Pb6S2TeSe3 in C2
functional: BEEF-vdW
remark: doubtful
electron effective mass: 0.15 m_e

Pb4CdS3Se2 in R3m
functional: PBEsol
remark: doubtful
electron effective mass: 0.14 m_e

NaAgTeI6 in R3
functional: PBEsol+D3
remark: doubtful
electron effective mass: 1.12 m_e

BaSiSe3 in C2/m
functional: LDA
electron effective mass: 0.73 m_e

MoWVReTe8 in Cm
functional: r²SCAN+rVV10
electron effective mass: 1.04 m_e

InSeO3F in P-1
functional: vdW-DF3-opt1
electron effective mass: 0.69 m_e

Pt3SeS5 in Cm
functional: LDA
remark: doubtful
electron effective mass: 0.25 m_e

Ti2Pt2S6TeSe in P1
functional: r²SCAN+D3(BJ)
remark: doubtful: the gap is so narrow that the bands may be inverted
electron effective mass: 0.43 m_e

BeCu2I4 in I-42m
functional: WC
electron effective mass: 0.23 m_e

MgCd2Cl6 in C2/m
functional: LDA
electron effective mass: 0.39 m_e

Cs2LiAgBr2Cl2 in Pmm2
functional: rVV10
electron effective mass: 0.36 m_e

B8P6SbAs in Amm2
functional: HLE16
electron effective mass: 0.35 m_e

Ca2WO5 in C2
functional: PBEsol
electron effective mass: 2.45 m_e

AlGa2Si3P3 in Cm
functional: r²SCAN+D4
remark: doubtful
electron effective mass: 0.34 m_e

AsSeCl in C2/m, two-dimensional (2D) nanosheet, 3 layers
functional: r2SCAN
electron effective mass: 0.56 m_e

ZrSnS4 in C2/m, two-dimensional (2D) nanosheet, 2 layers
functional: HISS
electron effective mass: 0.69 m_e